Calculated properties

With B3LYP-D4/C-PCM with 12 explicit outer waters, we obtain for [Ti(SO<sub>4</sub>)(H<sub>2</sub>O)<sub>5</sub>]+ (solvent: water) (octahedral, doublet, ligand bound by 1 sulfuryl O; ligand, in any protonation state: sulfate) a mean Ti–ligand bond length via the sulfuryl O donors of 1.962 Å, a mean Ti–O(water) bond distance of 2.090 Å, a number of H-bonds donated to outer-shell waters of 8 and a count of accepted hydrogen bonds from outer-sphere water of 4.